As2SeSBr2 in Pm, #6 was studied in HSE06+D3, where its AsSBr–AsSeBr mixing energy (P21/m endmembers as reference) equals 3.031 meV/atom.